| Formula | System | Functional | Remark | Minimum Ti–Cl bond length [angstrom] | Maximum Ti–Cl bond length [angstrom] | Length of the Ti-S bond to the substrate [angstrom] | Height z (z = 0 at the top heavy atom of the adsorbate-free surface) [angstrom] |
|---|---|---|---|---|---|---|---|
| Ge(100)-(2×1), with one SH and one H on each dimer, and every SH on the same side of the row | Ti atom (in Cl3Ti; bonded to 3 Cl, and to S of the surface) of the adsorbed product of the step S-H* + TiCl4 → S-TiCl3* + HCl, coverage 0.78 per nm² | r2SCAN+rVV10 | the product may have lower forms | 2.17 | 2.21 | 2.23 | 1.4 |